First-principles data

We ran rev-vdW-DF2 on the elementary step Mo(C6H6)2* → Mo(C6H6)* + C6H6* over Mo(110) in the presence of 4.6 preadsorbed NH species per nm² (1.75 nm² cell) (remark: the saddle is mainly another motion than the bond's breaking) and found that its Mo-C separation at the saddle point for the dissociating bond is 2.19 Å, its TS imaginary mode frequency with a frozen slab (absolute value) is 55 cm⁻¹, its net Bader charge of the adsorbate at the transition state is -0.94 e and its zero-point energy contribution to the forward activation barrier is -0.05 eV.

We ran r²SCAN on an O atom (bonded to 2 In, 1 Ga and 1 Zn; 2.52 Å from the defect) at interstitial H (charge -1; as H on metal; nearest metals Zn at 1.6 Å, In at 1.8 Å, Ga at 2.5 Å, Zn at 3.0 Å and In at 3.2 Å) in amorphous InGaZnO4 (cooled at 270 K/ps) (remark: such values missed their lab check; a learned potential made the glass; usually not the lowest form at this charge) and found that its C_Q(¹⁷O) is -2.25 MHz and its EFG asymmetry parameter η is 0.56.

When wurtzite AlN with 6.25% Zn and 2.08% W on the cation sublattice (stress-free, one quasi-random Al44Zn3WN48 cell, uniform polarization reversal through the layered hexagonal structure) is calculated with r²SCAN+rVV10 (remark: not checked against measurements), the ferroelectric switching barrier is 207.7 meV per formula unit, the energy of the switched state referenced to the as-built state, dopants staying on the same sites is -5.7 meV per formula unit and the P_s along c (ΔP/2) is 133.2 μC cm⁻².

We ran r²SCAN + spin-orbit coupling + Boltzmann transport with a constant mean free path on AlB2-type CaGa2 (r2SCAN structure) (remark: not checked against measurements; the lattice has imaginary phonons at 295 K in one or more functionals) and found that its transverse orbital magnetoresistance Δρ/ρ at Bλ = 100 T nm (averaged over three axes) is 0.45 %, its transverse orbital magnetoresistance Δρ/ρ at Bλ = 1000 T nm (averaged over three axes) is 20 %, its orbital contribution to the longitudinal magnetoresistance at Bλ = 100 T nm, averaged over x, y and z is 0.10 % and its orbital contribution to the longitudinal magnetoresistance at Bλ = 1000 T nm, averaged over x, y and z is 5.2 %.

We ran PBE0-D4//rev-vdW-DF2 on solid C13H36Si4 (SMILES C[Si](C)(C)C([Si](C)(C)C)([Si](C)(C)C)[Si](C)(C)C) (molecular crystal, space group P213, 4 formula units per primitive cell) (remark: the same calculation in rev-vdW-DF2 missed its lab check on differences between like compounds) and found that its static sublimation energy without vibrational contributions is 92.5 kJ mol⁻¹, its sublimation enthalpy ΔH_sub at 298 K is 87.8 kJ mol⁻¹ and its D4 London dispersion contribution to the sublimation energy (no vibrations) is 105.3 kJ mol⁻¹.

We ran ωB97X-D3(BJ) on gaseous MoOCl(NEtMe)⁻ (doublet, anion of: chloro(ethylmethylamido)oxomolybdenum) and found that its zero point energy (ZPE) is 3.093 eV.

We ran rev-vdW-DF2 on the surface reaction of acac ligands with adsorbed NH3 to adsorbed Hacac and NH2 on Ir(111) (Hacac: acetylacetone (enol), acac: acetylacetonate) (remark: this method missed its lab check) and found that its E_TS − E_IS, with the reactants adsorbed separately as the initial state is 1.02 eV.

We ran r²SCAN+rVV10 on NH2 adsorbed at the bare (110) facet of NiAl (coverage 1.08 per nm², intact) (remark: this method missed its lab check) and found that its adsorbate binding energy E_b (more negative = stronger binding) is -2.96 eV.

We ran CCSD(T)//ωB97X-D3(BJ) on the gas-phase dissociative ionization e⁻ + Al(MeCp)Me → AlMe⁺ + MeCp + 2 e⁻ (remark: not checked against measurements) and found that its reaction threshold energy from thermochemistry at 0 K is 9.76 eV.

We ran r²SCAN+rVV10 + harmonic transition-state theory on rescaled r²SCAN geometries and vibrations on F_i diffusion in OsAl intermetallic in Pm-3m, #221 (remark: not checked against measurements; most of the impurity would be trapped at vacancies, so a measured diffusivity would be lower) and found that its common logarithm of the diffusion constant in m² s⁻¹ at 100 °C is -12.9, its common logarithm of the diffusion constant in m² s⁻¹ at 400 °C is -10.3, its common logarithm of the diffusion constant in m² s⁻¹ at 800 °C is -9.1, its Arrhenius activation energy E_a of diffusion at 400 °C is 0.43 eV and its log₁₀ of the diffusivity prefactor in m²/s at 400 °C is -7.1.

When a Si atom (bonded to 1 H at 1.49 Å, 1 O at 1.63 Å and 2 Si at 2.29 to 2.32 Å; bonded to the added H; 2.3 Å into the Si from the interface) at an O vacancy with added H (charge 0; spin moment 1 μB; 1.1 Å into the Si from the interface) in a stack of structural model 2 of SiO2 on (001)-oriented Si is calculated with PBEsol ΔSCF on HSE06 geometries (remark: atoms' shifts narrowly missed their lab check; one small model of the interface; the passivant doesn't stay bonded at the defect; the frozen core made Si's shifts 12% too large in test molecules), the Si 2p initial-state shift referenced to the same atom without the defect is -0.63 eV and the final-state contribution to the Si 2p core-level shift relative to the same atom without the defect is 0.32 eV.

We ran a collision-limit estimate on CCSD(T)//PBE0-D3(BJ) on the gas-phase reaction HfHCl3 → HfCl3 + H (remark: not checked against measurements) and found that its common logarithm of an upper bound on the high-pressure-limit rate constant in s⁻¹ at 200 °C is -18.8, its common logarithm of an upper bound on the high-pressure-limit rate constant in s⁻¹ at 300 °C is -12.7 and its common logarithm of an upper bound on the high-pressure-limit rate constant in s⁻¹ at 400 °C is -8.4.